Calculated properties

formula & symmetry & functional & Hill-averaged shear modulus GH [GPa] & VRH-averaged elastic modulus E [GPa] & highest Γ-point phonon frequency of the simulation cell [1/cm] & VRH Poisson's ratio & aggregate compressional wave velocity VP [km/s] & transverse sound velocity vt of the polycrystalline aggregate [km/s] \\
\hline
NaLa2TaS4O2 & P1 & PBEsol & 19.87 & 52.15 & 632.0 & 0.312 & 3.772 & 1.972 \\